r2SCAN run on amorphous Ga2O3, O atom (bonded to 3 Ga; 3.19 Å from the defect) (the higher in coupling of 2 such) at interstitial H (charge -1; as a hydroxyl; nearest metals Ga at 2.4 Å, Ga at 2.5 Å, Ga at 2.6 Å, Ga at 2.6 Å and Ga at 2.9 Å) (remark: such values missed their lab check; a learned potential made the glass; metals trap two of the electrons; includes a lasting rearrangement of the glass) finished: nuclear quadrupole coupling constant C_Q of ¹⁷O = 3.89 MHz, electric-field-gradient (EFG) asymmetry η = 0.54
LAK on r2SCAN geometries run on amorphous indium-zinc oxide (1:2 In:Zn), O atom (bonded to 4 Zn; 3.26 Å from the defect) at an O vacancy (charge +2; the missing O was bonded to 1 In and 3 Zn; nearest metals Zn at 2.3 Å, In at 2.4 Å, Zn at 2.8 Å, Zn at 2.9 Å and Zn at 3.0 Å) (remark: such values missed their lab check; a learned potential made the glass) finished: nuclear quadrupole coupling constant C_Q of ¹⁷O = 2.80 MHz
HSE06 on r2SCAN geometries run on amorphous gallium-zinc oxide (1:2 Ga:Zn), O atom (bonded to 2 Ga and 1 Zn; 3.59 Å from the defect) at an O vacancy (charge 0; the missing O was bonded to 2 Ga and 2 Zn; nearest metals Ga at 1.5 Å, Zn at 1.5 Å, Ga at 1.9 Å, Zn at 2.9 Å and Ga at 3.5 Å) (remark: such values missed their lab check; a learned potential made the glass) finished: nuclear quadrupole coupling constant C_Q of ¹⁷O = -3.85 MHz
LAK on r2SCAN geometries run on amorphous gallium-zinc oxide (2:1 Ga:Zn), O atom (bonded to 1 Ga and 2 Zn; 2.80 Å from the defect) at an O vacancy (charge 0; the missing O was bonded to 2 Ga and 1 Zn; nearest metals Ga at 1.5 Å, Ga at 1.6 Å, Zn at 3.3 Å, Ga at 3.3 Å and Ga at 3.5 Å) (remark: such values missed their lab check; a learned potential made the glass) finished: nuclear quadrupole coupling constant C_Q of ¹⁷O = 4.44 MHz
r2SCAN run on amorphous indium-zinc oxide (2:1 In:Zn), O atom (bonded to 3 In and 1 Zn; 3.28 Å from the defect) at interstitial H (charge +1; as a hydroxyl; nearest metals Zn at 2.4 Å, In at 2.6 Å, In at 2.7 Å, In at 2.7 Å and Zn at 3.0 Å) (remark: such values missed their lab check; a learned potential made the glass; includes a lasting rearrangement of the glass) finished: nuclear quadrupole coupling constant C_Q of ¹⁷O = 2.63 MHz, electric-field-gradient (EFG) asymmetry η = 0.83
r2SCAN run on amorphous gallium-zinc oxide (5:1 Ga:Zn), O atom (bonded to 3 Ga; 3.68 Å from the defect) at interstitial H (charge +1; as a hydroxyl; nearest metals Ga at 2.4 Å, Zn at 2.5 Å, Ga at 3.0 Å, Ga at 3.1 Å and Ga at 3.2 Å) (remark: such values missed their lab check; a learned potential made the glass) finished: nuclear quadrupole coupling constant C_Q of ¹⁷O = 3.74 MHz, electric-field-gradient (EFG) asymmetry η = 0.47
HSE06 on r2SCAN geometries run on amorphous In-Ga-Zn-O (In:Ga:Zn = 2:1:3), O atom (bonded to 2 In and 2 Zn; 2.72 Å from the defect) at an O vacancy (charge +2; the missing O was bonded to 2 In and 2 Zn; nearest metals Zn at 2.1 Å, In at 2.3 Å, In at 2.3 Å, Zn at 2.4 Å and Zn at 3.5 Å) (remark: such values missed their lab check; a learned potential made the glass) finished: nuclear quadrupole coupling constant C_Q of ¹⁷O = 2.52 MHz
LAK on r2SCAN geometries run on amorphous In-Ga-Zn-O (In:Ga:Zn = 1:4:1), O atom (bonded to 2 Ga and 1 Zn; 2.70 Å from the defect) at an O vacancy (charge +2; the missing O was bonded to 1 Ga and 2 Zn; nearest metals Ga at 2.2 Å, Zn at 2.4 Å, Zn at 2.6 Å, Ga at 3.2 Å and Ga at 3.5 Å) (remark: such values missed their lab check; a learned potential made the glass; includes a lasting rearrangement of the glass) finished: nuclear quadrupole coupling constant C_Q of ¹⁷O = 4.63 MHz
HSE06 on r2SCAN geometries run on amorphous In-Ga-Zn oxide (In:Ga:Zn = 1:2:1), O atom (bonded to 2 In and 1 Ga; 2.31 Å from the defect) at an O vacancy with one H 3.5 Å away (charge -1; as H on metal; the missing O was bonded to 1 In and 2 Ga; the metals nearest to the vacant site are In at 1.5 Å, Ga at 1.7 Å, In at 2.6 Å, Ga at 2.9 Å and Ga at 3.2 Å) (remark: such values missed their lab check; a learned potential made the glass; metals trap two of the electrons, and in HSE06 such forms are almost never as stable as charge +1) finished: nuclear quadrupole coupling constant C_Q of ¹⁷O = 3.48 MHz
HSE06 on r2SCAN geometries run on amorphous form of InGaZnO₄, O atom (bonded to 2 In and 2 Zn; 2.59 Å from the defect) at an O vacancy holding one H (charge -1; as H on metal; the missing O was bonded to 1 In, 1 Ga and 1 Zn; nearest metals Ga at 1.7 Å, Zn at 1.7 Å, In at 2.4 Å, Ga at 2.6 Å and In at 2.9 Å) (remark: such values missed their lab check; a learned potential made the glass; it may ionize in a larger cell; metals trap two of the electrons, and in HSE06 such forms are almost never as stable as charge +1) finished: nuclear quadrupole coupling constant C_Q of ¹⁷O = 1.35 MHz
LAK on r2SCAN geometries run on amorphous In-Ga-Zn oxide (In:Ga:Zn = 1:3:6), O atom (bonded to 2 Ga and 1 Zn; 3.46 Å from the defect) at an O vacancy holding one H (charge -1; as H on metal; the missing O was bonded to 1 Ga and 3 Zn; nearest metals Zn at 1.9 Å, Zn at 2.0 Å, Ga at 2.1 Å, Zn at 2.7 Å and Ga at 2.8 Å) (remark: such values missed their lab check; a learned potential made the glass; metals trap two of the electrons, and in HSE06 such forms are almost never as stable as charge +1) finished: nuclear quadrupole coupling constant C_Q of ¹⁷O = 3.42 MHz
HSE06 on r2SCAN geometries run on amorphous In-Ga-Zn-O (In:Ga:Zn = 3:2:1), O atom (neighbours Ga at 1.81 Å (which has 4 O), Zn at 2.00 Å (4 O), In at 2.08 Å (5 O); 2.46 Å from the defect) at an O vacancy (charge +2; the missing O was bonded to 1 In, 1 Ga and 1 Zn; nearest metals In at 2.2 Å, Ga at 2.5 Å, Zn at 2.7 Å, Zn at 2.7 Å and In at 3.5 Å) (remark: such values missed their lab check; a learned potential made the glass) finished: nuclear quadrupole coupling constant C_Q of ¹⁷O = 5.44 MHz, electric-field-gradient (EFG) asymmetry η = 0.30
r2SCAN run on amorphous indium-gallium oxide (2:1 In:Ga), O atom (bonded to 2 In and 1 Ga; 3.24 Å from the defect) at an O vacancy (charge +2; the missing O was bonded to 2 In and 1 Ga; nearest metals In at 2.0 Å, In at 2.1 Å, Ga at 2.4 Å, In at 2.9 Å and Ga at 3.4 Å) (remark: such values missed their lab check; a learned potential made the glass; includes a lasting rearrangement of the glass) finished: nuclear quadrupole coupling constant C_Q of ¹⁷O = 5.20 MHz, electric-field-gradient (EFG) asymmetry η = 0.43
HSE06 on r2SCAN geometries run on amorphous indium-gallium oxide (1:5 In:Ga), O atom (bonded to 3 Ga at 1.81 to 2.03 Å), defect-free quenched configuration #5 (remark: such values missed their lab check; a learned potential made the glass) finished: nuclear quadrupole coupling constant C_Q of ¹⁷O = 4.81 MHz
LAK on r2SCAN geometries run on amorphous In-Ga-Zn-O (In:Ga:Zn = 3:1:2), O atom (bonded to 3 In and 1 Zn; 3.96 Å from the defect) at interstitial H (charge +1; as a hydroxyl; nearest metals Zn at 2.4 Å, In at 2.5 Å, Zn at 2.7 Å, In at 2.8 Å and Ga at 2.8 Å) (remark: such values missed their lab check; a learned potential made the glass) finished: nuclear quadrupole coupling constant C_Q of ¹⁷O = 1.91 MHz
HSE06 on r2SCAN geometries run on amorphous In-Ga-Zn-O (In:Ga:Zn = 5:1:6), O atom (neighbours Zn at 1.93 Å (which has 4 O), In at 2.13 Å (6 O), In at 2.20 Å (5 O); 2.59 Å from the defect) at interstitial H (charge -1; as H on metal; nearest metals In at 1.9 Å, In at 2.1 Å, Zn at 2.7 Å, Zn at 2.9 Å and In at 3.1 Å) (remark: such values missed their lab check; a learned potential made the glass; usually not the lowest form at this charge) finished: nuclear quadrupole coupling constant C_Q of ¹⁷O = 2.62 MHz, electric-field-gradient (EFG) asymmetry η = 0.40